Calculated properties

* isolated Co atom dissolved in bond-switching-generated amorphous SiO2 of standard density, mean over the most stable site of each cell: DD-PBE0 on r2SCAN geometries (remark: not checked against measurements; the glass is a bond-switching model; charge or spin leaves the guest in some cells; inside a band) charge-state transition level (3+/2+) referenced to the VBM -0.24 eV
* orthorhombic ordered Mg0.5Zn0.5O (Pmc21), Al replacing Mg, alloy with ordered site occupancies: HSE06 + a hydrogenic model with r2SCAN's band mass (remark: the host's gap may be too narrow; this method missed its lab check) charge-state transition level (+/0) referenced to the VBM 3.78 eV, charge-state transition level (+/0) under the CBM 0.08 eV
* MgZn7Se8 (F-43m), C on Se's site, an ordered alloy, on the 16e site with 3 Zn + 1 Mg neighbours at a mean 2.47 Å: G0W0@r2SCAN + r2SCAN relaxation energies (remark: the host's gap may be too narrow; not converged with the cell's size; not checked against measurements) charge-state transition level (-/2-) referenced to the VBM 2.06 eV
* rhombohedral LaAlO3 (R-3c), Re on Al's site: HSE06 (remark: spin-orbit coupling matters here, and is left out; less sure for a partly filled d or f shell; r2SCAN misplaces the host's 4f levels; the host's gap may be too narrow) charge-state transition level (+/0) referenced to the VBM 4.27 eV, charge-state transition level (+/0) under the CBM 1.21 eV, charge-state transition level (0/-) referenced to the VBM 4.73 eV, charge-state transition level (0/-) under the CBM 0.75 eV, charge-state transition level (-/2-) referenced to the VBM 5.02 eV, charge-state transition level (-/2-) under the CBM 0.46 eV
* ordered Hf0.5Zr0.5O2 (P21), Sr replacing Zr, alloy with ordered site occupancies: HSE06 (remark: the host's gap may be too narrow) charge-state transition level (0/2-) referenced to the VBM 1.12 eV, charge-state transition level (0/2-) under the CBM 4.62 eV
* wurtzite zinc(II) oxide, H–N complex (H_i–N_O), net magnetization 1 μB (q = +1), 0 μB (q = 0), metastable geometry for q = +1: HSE06 charge-state transition level (+/0) referenced to the VBM 0.20 eV, charge-state transition level (+/0) under the CBM 2.34 eV
* β-Ga2O3 (C2/m), K on Ga's site, on the Ga site with 6 O neighbours at a mean 2.00 Å, net spin 1 μB at charge +1 and 0 μB at charge 0: HISS (remark: the same atoms are lower as another defect; this method missed its lab check) charge-state transition level (+/0) referenced to the VBM 1.69 eV, charge-state transition level (+/0) under the CBM 3.70 eV
* BiSbTe3 (P2/m), Cr on Sb's site, an ordered alloy: r2SCAN+rVV10 with HSE06 band edges (remark: an unsure finite-size correction; spin-orbit coupling matters here, and is left out; less sure for a partly filled d or f shell; a charge may not be stable; this method missed its lab check) charge-state transition level (0/-) referenced to the VBM 0.58 eV, charge-state transition level (0/-) under the CBM 0.03 eV
* oxygen interstitial defect in a-In-Ga-O, In/Ga = 1/5, at a site where it relaxes in charge state 0 to a peroxide ion, with O–Ga bonds of 1.97 and 2.01 Å on one O and 1.92 and 2.02 Å on the other: HSE06 (relaxed in HSE06) (remark: a learned potential made the glass; not checked against measurements, and a related check on crystals missed; one site in one model; includes a lasting rearrangement of the glass) charge-state transition level (0/2-) referenced to the VBM 1.60 eV
* rhombohedral yttrium oxyfluoride, P replacing Y: DD-RSH-CAM (remark: the host's gap may be too wide) charge-state transition level (0/2-) referenced to the VBM 6.46 eV, charge-state transition level (0/2-) under the CBM 2.06 eV
* alpha-aluminum oxide, As replacing Al, N↑ − N↓ equivalent to 0 μB at q = -2 and 1 μB at q = -3: HISS (remark: one charge is never the lowest (negative U); this method missed its lab check) charge-state transition level (2-/3-) referenced to the VBM 8.34 eV, charge-state transition level (2-/3-) under the CBM 1.11 eV
* 4H-SiC (P63mc), Ge on Si's site next to a vacancy of C, in its lowest form at each charge: r²SCAN (remark: not checked against measurements) charge-state transition level (+/0) referenced to the VBM 1.43 eV, pressure coefficient of ε(+1/0) − EV -4 meV/GPa, pressure derivative of the (+1/0) level depth below the conduction-band minimum 6 meV/GPa
* zincblende aluminum arsenide (F-43m), Cr replacing Al, N↑ − N↓ equivalent to 3 μB at q = 0 and 4 μB at q = -1: HSE06 charge-state transition level (0/-) referenced to the VBM 0.99 eV, charge-state transition level (0/-) under the CBM 1.10 eV
* rutile SnO2 (P42/mnm), P on O's site: HSE06 (remark: an unsure finite-size correction; the host's gap may be too narrow; not checked against measurements) charge-state transition level (7+/5+) referenced to the VBM 0.98 eV, charge-state transition level (7+/5+) under the CBM 1.88 eV
* zinc-blende InP (F-43m), Pt on In's site, in its lowest form at each charge: DD-r2SCAN (remark: the spin is unsure) charge-state transition level (+/0) referenced to the VBM 0.32 eV, pressure coefficient of ε(+1/0) − EV -3 meV/GPa, pressure derivative of the (+1/0) level depth below the conduction-band minimum 90 meV/GPa
* diamond (carbon), S–Al complex (S_C–Al_C), global-minimum configuration found for each charge state: HSE06 charge-state transition level (0/-) referenced to the VBM 4.50 eV, pressure coefficient of ε(0/-1) − EV 5 meV/GPa, pressure derivative of the (0/-1) level depth below the conduction-band minimum 0 meV/GPa
* HfO2 (Pca21), Mg on Hf's site, net spin 1 μB at charge +1 and 0 μB at charge 0, in a metastable form at charge 0: r²SCAN (remark: the same atoms are lower as another defect; this method missed its lab check) charge-state transition level (+/0) referenced to the VBM 0.23 eV, charge-state transition level (+/0) under the CBM 4.71 eV
* α-quartz SiO2 (P3221), Al on Si's site next to interstitial Cu, in its lowest form at each charge: DD-r2SCAN (remark: not checked against measurements) charge-state transition level (+/0) referenced to the VBM 4.79 eV, pressure coefficient of ε(+1/0) − EV 41 meV/GPa, pressure derivative of the (+1/0) level depth below the conduction-band minimum 88 meV/GPa
* wurtzite gallium(III) nitride, H–Fe complex (H_i–Fe_Ga), net magnetization 5 μB (q = +1), 4 μB (q = 0), metastable geometry for q = +1: HISS (remark: this method missed its lab check) charge-state transition level (+/0) referenced to the VBM 1.14 eV, charge-state transition level (+/0) under the CBM 2.92 eV
* B-niobium(V) oxide, Gd replacing Nb: HSE06 (remark: the host's gap is unsure; 4f levels left out) charge-state transition level (0/2-) referenced to the VBM 1.33 eV, charge-state transition level (0/2-) under the CBM 2.75 eV
* Ni_W–H_ad complex in free-standing monolayer 2H-WSe2: rev-vdW-DF2 (remark: such values missed their lab check) charge-state transition level (-/2-) referenced to the VBM 2.16 eV, charge-state transition level (-/2-) under the CBM -0.57 eV, ε(-1/-2) vs. vacuum -3.15 eV
* w-aluminum nitride, Ti–Be complex (Ti_Al–Be_Al), global-minimum configuration found for each charge state: HSE06 (remark: not checked against measurements) charge-state transition level (0/-) referenced to the VBM 4.05 eV, pressure coefficient of ε(0/-1) − EV 15 meV/GPa, pressure derivative of the (0/-1) level depth below the conduction-band minimum 28 meV/GPa
* yttrium aluminum garnet (Y3Al5O12), K replacing Y: DD-RSH-CAM (remark: the host's gap may be too wide) charge-state transition level (+/0) referenced to the VBM 1.89 eV, charge-state transition level (+/0) under the CBM 6.19 eV, charge-state transition level (0/-) referenced to the VBM 2.57 eV, charge-state transition level (0/-) under the CBM 5.51 eV, charge-state transition level (-/2-) referenced to the VBM 2.85 eV, charge-state transition level (-/2-) under the CBM 5.23 eV
* intralayer Fe interstitial in free-standing monolayer InSe: rev-vdW-DF2 (remark: the same atoms are lower as another defect; its charges may be different centres; such values missed their lab check) charge-state transition level (+/0) referenced to the VBM 0.67 eV, charge-state transition level (+/0) under the CBM 0.80 eV, ε(+1/0) vs. vacuum -5.49 eV, charge-state transition level (0/-) referenced to the VBM 2.46 eV, charge-state transition level (0/-) under the CBM -1.00 eV, ε(0/-1) vs. vacuum -3.70 eV